Computed values

Q: What does rSCAN give for the (110) facet of Cu-Al compound CuAl4 (Immm) (9.0 Å film)?
A: The workfunction is 4.02 eV.

Q: What does revPBE give for a (100)-oriented slab of sodium iron arsenide (NaFeAs) (about 8 Å thick (on the ordered crystal's own axes), with Ga for the outermost As)?
A: The workfunction is 3.18 eV.

Task: estimate the WC result for neutral antisite Se on the Sb sublattice (3-fold site) in a sheet of ordered BiSbSe1.5Te1.5 (20-atom cell) (remark: doubtful).
Answer: workfunction 5.30 eV

Task: estimate the r²SCAN result for orthorhombic GeNi(100) surface (5.4 Å film).
Answer: workfunction 4.61 eV

Experiment gives MoN (phase not stated) a work function of 5.33 eV (capacitor top electrode material).
Task: estimate the vdW-DF-cx result for the (11-20) facet of molybdenum nitride (MoN) (P6_3/mmc) (7.1 Å film).
Answer: workfunction 4.10 eV

Q: What does PBEsol give for the (100) surface of WMoSi4 (C2/m) (7.8 Å film)?
A: The workfunction is 4.52 eV.

Task: estimate the LDA result for the (100) facet of barium iron sulfide (BaFe2S4) (I4/m) (7.3 Å film) (remark: doubtful).
Answer: workfunction 4.70 eV

Task: estimate the PBE result for the (010) facet of rubidium palladium selenide (Rb2Pd3Se4) (Fddd) (11.1 Å film).
Answer: workfunction 4.07 eV